DFT results

| Crystal | Space group | Method | Rigidity modulus [GPa] | Elastic modulus [GPa] |
|---|---|---|---|---|
| HfOs | Pm-3m | r²SCAN | 131 | 332 |
| TiSiSe | P4/nmm | r²SCAN | 45 | 104 |
| GeSb2Se4 | No. 160 | r2SCAN+D4 | 21 | 53 |
| thallium tungstate (Tl2WO4) | No. 2 | r2SCAN+U | 16 | 40 |